Q: What does PBEsol+D3 give for Li6S2HI (No. 5)?
A: The mean electron mass is 0.43 electron masses.

Q: What does DFT (PBEsol) give for PbZr2CGe2 (No. 119)?
A: The density is 6.922 g/cm³, the mean distance to the nearest neighbour is 2.480 Å, the lattice constant a is 3.285 Å, the lattice constant c is 24.32 Å and the mean distance from the Pb site to its 4 nearest neighbours is 3.015 Å.

Task: estimate the DFT (PBE) result for a sheet of TiSnS4 (on the lattice of ZrSnS4).
Answer: mean distance to the nearest neighbour 2.510 Å, height between the outermost atoms 2.808 Å and mean distance from the Ti site to its 6 nearest neighbours 2.494 Å

Q: What does DFT (PBEsol) give for SnH2 (Fm-3m)?
A: The volume is 12.2 Å³ per atom.